First-principles data

We ran r²SCAN+rVV10 on (cyclopentadienyl)tris(dimethylamido)hafnium adsorbed on a full inhibitor layer of methanethiol (bound by MeSH + OH* → CH3S* + H2O; 3.3 per nm²), less one molecule per cell, on amorphous HfO2 with 6.7 OH per nm² (1.19 nm² cell) (remark: one patch of a glass that a learned potential made) and found that its shortest N–H distance between the molecule and the surface (N in the molecule, H in the surface) is 1.89 Å, its vertical distance of the precursor's Hf above the undisturbed layer's highest heavy atom is 0.6 Å and its adsorbate net charge from Bader analysis is 0.03 e.